InBiTe3 (R3m, no. 160) / PET-OMAD-S (machine-learned potential) / volume: 31 Å³/atom
Ag4Mg2Eu (I4/mmm, no. 139) / GGA-PBEsol / calculated density: 7.507 g/cm^3 / average nearest-neighbour interatomic distance: 2.808 angstrom / unit-cell parameter a: 7.087 angstrom / unit cell dimension c: 5.568 angstrom / mean bond length between the Eu site and its 20 nearest neighbours: 3.495 angstrom
LiCaSeF (P4/nmm, no. 129) / HSE (remark: doubtful) / harmonic average of the effective mass of holes over crystal directions: 0.750 m_e
Zr2BAs (Cmcm, no. 63) / r²SCAN / electronic DOS in a window of about ±0.2 eV centered on the Fermi energy: 0.361 states/eV per atom
Bi2TeO6 (Aea2, no. 41) / MACE-MPA-0+D3(BJ) (machine-learned potential) / formation enthalpy: -1.4 eV atom⁻¹
In2Hf3 (R-3m, no. 166), 2 GPa / AM05 / volume: 21 Å³/atom
CdH2 (Pbcn, no. 60) / vdW-DF-C09 / K_0: 58 GPa
CaReF6 (R-3m) / HSE / volume: 13 Å³/atom
TaW3Cu2 (Cmmm) / r²SCAN / longest Cu–neighbour distance in the first coordination sphere: 3.255 angstrom
NbCu3 (Pm-3m) / r²SCAN (remark: doubtful) / K_0: 151 GPa
VMoReSe5Te (Cm, no. 8), under +1.8% shear between [010] and [100] / r²SCAN+D3(BJ) / E_strained − E_unstrained: 0.596 meV/atom / shear stress component: 0.503 GPa
AlLaPAs (Cm, no. 8) / B1WC / optical absorption threshold at 10 per micron: 2.105 eV / reflectance (589 nm): 36.03 % / optical constant n at 589 nm: 3.944 / k at 589 nm: 0.466 / optical constant n at 193 nm: 1.620 / k at 193 nm: 2.229
ordered Mg0.5Zn0.5Se (P-6m2, no. 187) / PET-MAD-S 1.6+D3(BJ) (machine-learned potential) / min. optical phonon freq. at Γ (imag. as negative): -96.92 cm⁻¹
Sn3Cd2Pb3S8 (Cm, no. 8) / DFT-LDA / calculated smallest direct gap: 0.226 eV
InGa2AlAs4 (Pm), +1.5% uniaxial strain along [100], other dimensions held / DFT-LDA / calculated bandgap energy: 0.0 eV
Al4Cu2Fe (R3m, no. 160) / optB88-vdW / electronic DOS in a window of about ±0.4 eV centered on the Fermi energy: 0.409 states/eV per atom